First-principles data

With PBEsol, we obtain for HfO₆SnZn₂ [P2₁/c] (biaxial ε∥ = +1.5%, (010) plane) an average electron effective mass of 0.26 m_0. With TPSS, we obtain for GeSi₆ [R3m] (biaxial ε∥ = +2%, (0001) plane) (remark: doubtful: a label or description may not fit the structure that was computed) an average electron effective mass of 0.29 m_0. With LDA, we obtain for BrCl₂Cs₃IRb [P4/mmm] an average electron effective mass of 0.35 m_0. Calculations on Ge₂O₆ScTa [Fm3̄m] with PBEsol yield an average electron effective mass of 0.28 m_0. With PBE, we obtain for CaRh2O4 [Fd-3m] (+4.5% shear strain between [001] and [110]) (remark: doubtful) an average electron effective mass of 1.33 m_0. Calculations on GeSi3O8 [C2] (+1.6% uniaxial strain along [010]) with r2SCAN yield an average electron effective mass of 0.58 m_0. Calculations on BAl2N3 [P63mc] with PBE yield an average electron effective mass of 0.50 m_0. Calculations on Tl3AsSe3 [R3m] (-2% biaxial strain in the (10-10) plane) with PBE yield an average electron effective mass of 0.24 m_0. With PBEsol, we obtain for a sheet of GeBiInS4 (remark: doubtful: the gap is so narrow that the bands may be inverted) an average electron effective mass of 0.18 m_0. Calculations on O₃TlY [R32] with PBE yield an average electron effective mass of 0.27 m_0. With PBE, we obtain for Cd6TeS3Se2 [Cm] (-0.5% biaxial strain in the (001) plane) an average electron effective mass of 0.08 m_0. Calculations on insoluble anhydrite (calcium sulfate) (biaxial ε∥ = +0.5%, (100) plane) with optB88-vdW yield an average electron effective mass of 0.52 m_0. Calculations on Pb3Zr2O7 [I4/mmm] with PBE yield an average electron effective mass of 0.42 m_0. With PBEsol, we obtain for HfO2 [Pca21] (+1% uniaxial strain along [100]) an average electron effective mass of 1.64 m_0. Calculations on ClIIn₂ [Amm2] (biaxial ε∥ = +3.6%, (001) plane) with rVV10 yield an average electron effective mass of 0.29 m_0. With PBE, we obtain for AlAs₂FeO₆ [R3m] an average electron effective mass of 2.92 m_0.